formula  space group  case  theory  remark  result
the reaction HCOOH* → HCOO* + H* on Ir(111) precovered with 1.9 hfac per nm²  -  1.61 nm² cell, hfac: hexafluoroacetylacetonate  harmonic transition-state theory on rev-vdW-DF2  this method missed its lab check on clean surfaces' barriers  log10 of the forward rate constant in s⁻¹ at 200 °C 9.1; log10 of the forward rate constant in s⁻¹ at 300 °C 9.8; log10 of the forward rate constant in s⁻¹ at 400 °C 10.2; common logarithm of the rate constant of the back reaction in s⁻¹ per site, at 300 °C and unit coverages 4.9
an O dangling bond (backed by two Hf) near the interface of amorphous HfO2 on monolayer WS2  -  1.5 Å into the amorphous HfO2 from interface 2  HSE06+D3(BJ)  one site in one model; a metastable level; this method missed its lab check  (+1/0) charge transition level above the VBM of monolayer WS2 0.15 eV; (0/-1) charge transition level above the VBM of monolayer WS2 0.06 eV
WF6_ad on the Si termination of tetragonal WSi2(112) already bearing F adatoms at an areal density of 14.5 nm⁻²  -  supercell area of 1.24 nm²  r2SCAN+rVV10//rev-vdW-DF2  the same calculation in rev-vdW-DF2 missed its lab check on clean surfaces; the surface itself rearranges; the layer rearranges into a lower form than its reference; may include a further rebuilding of the surface; it binds differently on the clean surface  adsorption energy relative to that on the clean surface (positive = destabilized) 0.96 eV
α-quartz SiO2(0001), geminal silanol density 9.7 nm⁻²  -  gain peak (mostly the O-H stretch of weakly hydrogen-bonded OH bonded to Si) in the infrared difference spectrum (after less before, reacting groups only, field normal to the surface, 20 cm-1 line width) of the step O-H* + HfCl4 → O-HfCl3* + HCl, 1.4 nm² surface cell  r2SCAN+rVV10  such values missed their lab check in r2SCAN+rVV10; the product may have lower forms  harmonic vibrational wavenumber ν̃ 3738 cm^-1
zinc-blende gallium(III) phosphide  -  Ir incorporated on the Ga sublattice, spin magnetic moments of 0 and 1 μB in charge states 0 and -1, respectively, metastable in charge state -1  DD-r2SCAN  the spin is unsure; a lower electronic state was found; such values missed their lab check  energy released on relaxing charge state 0 from the equilibrium geometry of charge state -1 to its own 0.25 eV; Huang-Rhys parameter for charge state 0, from the relaxed geometry of charge state -1 16; effective phonon energy at charge 0, 0/-1 configuration coordinate 15 meV; energy released on relaxing charge state -1 from the equilibrium geometry of charge state 0 to its own 0.17 eV; Huang-Rhys parameter for charge state -1, from the relaxed geometry of charge state 0 11; effective phonon energy at charge -1, 0/-1 configuration coordinate 14 meV
the reaction H2* → 2 H* on Al-terminated Al3Ta(110) precovered with 10.0 C per nm²  -  1.4 nm² cell  harmonic transition-state theory on rev-vdW-DF2  this method missed its lab check on clean surfaces' barriers; the surface itself rearranges; the layer rearranges into a lower form than its reference; counts from the reactant's rearranged layer; may include a further rebuilding of the surface; the products may have a lower form, or attract; a lower path may have been missed  common logarithm of the rate constant of the back reaction in s⁻¹ per site, at 300 °C and unit coverages 3.6
vanadium-doped R3m InGaZnO4 with a dopant concentration of 1.4×10²¹ cm⁻³ (11.1% of the zinc sites)  -  Ga and Zn ordered into separate layers, periodic impurities in the neutral charge state, lattice vectors from r2SCAN before doping, SOC off  TASK on r2SCAN geometries  the same calculation in HSE06 missed its lab check  optical effective mass along the c axis (undoped host, rigid bands, same electron concentration) 0.557 m_e; conductivity effective mass perpendicular to c (pristine host, rigid-band model, same electron density) 0.444 m_e
4H-silicon carbide  No. 186  defect pair of a C interstitial and Al incorporated on the Si sublattice, charge-state-specific ground-state geometry  r²SCAN  not checked against measurements  lowest eigenvalue of the elastic dipole tensor in charge state -1, with the Fermi level at the VBM (positive for lattice expansion) 12.4 eV; intermediate principal value of the elastic dipole tensor (positive = expansive) for charge state -1, Fermi level at the VBM 18.9 eV; highest elastic dipole principal value for the defect with charge -1, Fermi level at the top of the valence band (expansion positive) 29.8 eV
beta-Si3N4 (10-10) (clean surface)  -  C atom (in C2H6N; bonded to 3 H and N; one of 2 alike) of reacted Hf(NMe2)4 (split into C6H17HfN3 (on N and Si), H (on N) and C2H6N (on Si)), areal coverage of 0.76 per square nanometer  r2SCAN on r2SCAN+rVV10 geometries  other products may be lower  net Bader charge of the carbon atom in the ground state 0.37 e; Bader charge on C in the core-hole state, including the charge of the hole -0.79 e; adsorbate's uptake of Bader electrons in response to core ionisation (overstates the charge transfer) 0.17; spread of initial-state C 1s binding-energy shifts over like sites (maximum minus minimum) 0.24 eV
ZrSiO4  I41/amd  Y on Zr's site next to Y on Zr's site, charge -1, spin 1/2, about Cs symmetry, nucleus: Y with 8 O at 2.17 to 2.39 Å, part of the defect, 2.34 Å from the atom with the most spin  HSE  -  Voronoi atomic spin population ρ -0.004 electrons; l = 0 projected spin population in the atom's PAW sphere -0.001 electrons; p-projected spin magnetization within the atom's PAW sphere -0.004 electrons; d-projected spin magnetization within the atom's PAW sphere -0.006 electrons
CH2-bridged OSG (SiCOH) with CH2 at 25% of the bridging sites (modeled as Si32C16O48H32)  -  reaction Si-C + H2S → Si-SH + H-C of one molecule with one Si-C bond, one bond selected for low ETS, r = 1.85 Å, θ(Si–C–X) = 106°/111°/114°, nearest neighbors of attacked Si: 2 O and 2 C, of leaving C: 2 H and 2 Si  PBE0-D3(BJ) on r2SCAN+rVV10 geometries  barely checked against measurements; the glass is a bond-switching model; probably about 0.2 eV too low, to judge by coupled cluster on molecules  saddle-point energy (isolated molecule + pristine glass taken as zero) 1.79 eV; energy barrier relative to the most stable pre-reaction complex at the bond 2.40 eV
o-hafnia  No. 29  defect pair of Y incorporated on the Hf sublattice and F incorporated on the O sublattice, charge -1, spin 1/2, on the O site with 3 Hf at a mean 2.10 Å, about C1 symmetry, nucleus: Hf with 7 O at 2.06 to 2.25 Å, 3.15 Å from the atom with the most spin  PBEsol on HSE06 geometries  hardly checked against measurements for such a metal; this charge is never the stable one; the electron may be partly the host's own; the orbital term is left out, and may be large; the isotropic part lacks core polarization  A_iso(¹⁷⁷Hf) 3.94 MHz; axial part (A∥ − A_iso)/2 of the ¹⁷⁷Hf hyperfine tensor 8.23 MHz
amorphous In-Ga-O with In:Ga = 1:2  -  Ga atom (bonded to 4 O; 3.37 Å from the defect) at interstitial H (charge -1; as H on metal; nearest metals Ga at 1.5 Å, Ga at 2.8 Å, Ga at 3.0 Å, Ga at 3.3 Å and In at 3.4 Å)  HSE06 on r2SCAN geometries  such values missed their lab check; a learned potential made the glass; usually not the lowest form at this charge; the sign means little, as η is near 1  ⁷¹Ga quadrupolar coupling constant C_Q 16.0 MHz
gas-phase reaction of (η5-C5H5)In with CH3OH to form In(CH3O) and C5H6  -  -  CCSD(T)//ωB97X-D3(BJ)  -  ΔH of reaction at 298 K 76.8 kJ mol⁻¹
abstraction reaction RhCl3 + GeH3 → RhCl2 + GeH3Cl in the gas phase  -  -  ωB97M-V//ωB97X-D3(BJ)  this method missed its lab check on transition metals' reaction enthalpies; a ground state's spin is unsure  ΔH of reaction at 298 K -221.5 kJ mol⁻¹; Gibbs free energy of reaction at 100 °C and 1 bar -218.2 kJ mol⁻¹; Gibbs free energy of reaction at 200 °C and 1 bar -217.2 kJ mol⁻¹; Gibbs free energy of reaction at 300 °C and 1 bar -216.2 kJ mol⁻¹; Gibbs free energy of reaction at 400 °C and 1 bar -215.2 kJ mol⁻¹
amorphous mixed oxide of indium, gallium and zinc in the atomic proportions 1:3:6  -  O atom (bonded to 1 In, 1 Ga and 1 Zn at 1.82 to 2.12 Å) (the higher in coupling of 2 such), sample 8, generated by quenching, no defect introduced  HSE06 on r2SCAN geometries  such values missed their lab check; a learned potential made the glass  ¹⁷O quadrupolar coupling constant C_Q 4.11 MHz
layered hexagonal (held flat) AlN with Ga on 16.7% of the cation sites and Lu on 16.7% of the cation sites  -  stress-free, one quasi-random Al32Ga8Lu8N48 cell  DFT-LDA  not checked against measurements  unit-cell dimension a 3.376 angstrom; lattice parameter c 4.318 angstrom
Si dangling bond (backed by three N) with P in place of the Si near the interface of SiO2 on Si3N4 (model 2)  -  z = 2.3 Å into amorphous Si3N4, with z = 0 at interface 1  HISS  one site in one model; the glass itself may hold the carrier; the same calculation in HSE06 missed its lab check  E(+1/0) − EV, with EV of amorphous Si3N4 0.60 eV
sublimation 1/2 Hf2(C7H17N2O)2(OiPr)6(s) → HfC16H38N2O4(g) (C7H17N2O has SMILES CN(C)CC([O-])CN(C)C)  -  molecular crystal, C2/c, Z = 4 per primitive cell, hypothetical packing taken from the Zr analogue, ordered model of a disordered structure  r2SCAN+rVV10//rev-vdW-DF2  the same calculation in rev-vdW-DF2 missed its lab check on differences between like compounds  static energy of sublimation ΔE_sub, phonons and molecular vibrations excluded 189.0 kJ mol⁻¹; heat of sublimation at 298 K (approximated as static energy − 2RT) 184.0 kJ mol⁻¹
amorphous mixed oxide of indium, gallium and zinc in the atomic proportions 5:1:6  -  O atom (neighbours Zn at 1.83 Å (which has 3 O), Zn at 1.89 Å (4 O), Zn at 2.00 Å (4 O); 2.74 Å from the defect) at an O vacancy (charge +1; the missing O was bonded to 2 In and 2 Zn; nearest metals Zn at 2.1 Å, In at 2.1 Å, Zn at 2.2 Å, In at 2.3 Å and Ga at 3.7 Å)  r²SCAN  a learned potential made the glass; the structure isn't a minimum in HSE06; it may ionize in a larger cell; this form is never the stable one in HSE06  site-projected s spin magnetisation (PAW sphere) 0.005 electrons; p-projected spin density integrated over the atomic PAW sphere 0.030 electrons
amorphous In-Zn oxide (In:Zn = 2:1)  -  O atom (bonded to 1 In and 3 Zn; 3.36 Å from the defect) at interstitial H (charge +1; as a hydroxyl; nearest metals Zn at 2.4 Å, Zn at 2.5 Å, Zn at 2.5 Å, In at 2.8 Å and Zn at 2.9 Å)  HSE06 on r2SCAN geometries  such values missed their lab check; a learned potential made the glass  ¹⁷O quadrupolar coupling constant C_Q -1.44 MHz
interstitial H in amorphous In-Mg oxide (In:Mg = 5:1)  -  mean over 5 sites with 1 In + 2 Mg around the hydroxyl's O, Fermi level at the conduction band minimum, against ½H2  HSE  a learned potential made the glass; not checked against measurements  formation energy at charge +1 -1.20 eV
HF-induced rupture of the Zn–O bond of Zn(OH)(H2O)2–OIn(OH)2(H2O) in aqueous medium (cluster representing an oxide of In, Ga, Zn or Sn, like IGZO or ITO)  -  3 additional explicit water molecules, 1 M etchant, pathway in which the metal first binds the incoming group  ωB97M-V/C-PCM//B3LYP-D4  this method missed its lab check; the change with temperature is unreliable; the metal has fewer neighbors than in many solids, so may react far more easily than its film; the metal may hold too few waters; ωB97M-V's barriers on metals are below measured ones; forms with a further bridge, which can be much lower, were left out  lg(k/s⁻¹) per bond from Eyring theory at 80 °C and c(etchant) = 1 mol/L 7.2
reactant complex of the gas-phase abstraction Rh(C2H4)2(acac) + NH2 → Rh(CH3C(O)CHC(CH2)O)(C2H4)2 + NH3  -  doublet; acac: acetylacetonate  ωB97X-D3(BJ)  -  carbon–hydrogen distance for the bond that the reaction cleaves 1.10 angstrom; Mayer bond order for the carbon–hydrogen bond that undergoes cleavage in the reaction 0.95; N–H distance (bond formed in the reaction) 4.54 angstrom; N–H Mayer BO (bond made in the reaction) 0.00